When N on O's site in amorphous In-Ga-Zn oxide (In:Ga:Zn = 1:2:1) (at an O site originally bonded to Ga at 1.84 Å, Zn at 1.92 Å, In at 2.10 Å, Fermi level at the conduction band minimum, against ½N2 and ½O2) is calculated with HISS (remark: a learned potential made the glass; not checked against measurements, and a related check on crystals missed; one site in one model; includes a lasting rearrangement of the glass), the E_form, charge state -1 is 3.63 eV.

We ran DD-PBE0 on N_O in low-density a-InGaZnO4 (5.24 g/cm³) (at an O site originally bonded to Ga at 1.81 Å, Ga at 1.85 Å, Zn at 2.01 Å, Fermi level at the conduction band minimum, against ½N2 and ½O2) (remark: a learned potential made the glass; not checked against measurements, and a related check on crystals missed; a single hole may be bound too weakly; one site in one model; may include the glass's own relaxation) and found that its E_form, charge state 0 is 4.61 eV.